First-principles data

Ga4Se3S5 (space group P1); HSE; theoretical E_g^dir: 1.957 eV
tetragonal Ba₂TlSbO₆ (space group #87), at 12 GPa; HSE; theoretical E_g^dir: 2.184 eV
tetragonal Zn₂GeTe₄ (space group #121), -0.75% uniaxial strain along [100]; B3PW91; theoretical E_g^dir: 2.099 eV
Au2Ga2Se3Te (space group C2); DFT-LDA (remark: doubtful: the gap is so narrow that the bands may be crossed or inverted); theoretical E_g^dir: 0.090 eV
wurtzite ZnS, +1% biaxial strain in the (10-10) plane; HSE; theoretical E_g^dir: 3.324 eV [expt.: unstrained ZnS (2H, P63mc): band gap = 3.91 eV (2 K, gap at Gamma)]
tetragonal B₂AsN (space group #115), at 2 GPa; HSE; theoretical E_g^dir: 0.912 eV
Na3SH (space group Pm-3m); DD-RSH-CAM; theoretical E_g^dir: 5.402 eV
rhombohedral Y₂ZnGeO₆ (space group #146); DFT-LDA; theoretical E_g^dir: 3.775 eV
monoclinic Na₂MgZrSe₄ (space group #10), +1% biaxial strain in the (010) plane, other dimensions held; vdW-DF-cx; theoretical E_g^dir: 0.707 eV
rhombohedral Ga₂AlBP₄ (space group #160), -2.25% biaxial strain in the (11-20) plane, other dimensions held; r²SCAN; theoretical E_g^dir: 1.085 eV
HfSn2S6 (space group R-3); optB88-vdW; theoretical E_g^dir: 0.594 eV
tetragonal CsMg₄As₃ (space group #123); HSE; theoretical E_g^dir: 1.954 eV